DFT (r2SCAN) gives zinc at an interstitial site (Znᵢ) in hexagonal gallium nitride (zero net charge) a d(Zn–Ga) for the 2nd–3rd nearest Ga atoms of 2.37 Å, a Zn–Ga stretching force constant for the 2nd to 3rd nearest Ga atoms of 7.4 eV/Å², a Zn–Ga distance (4th to 5th nearest Ga atoms) of 2.58 Å and a bond-stretching force constant k between Zn and its 4th through 5th closest Ga atoms of 3.4 eV/Å².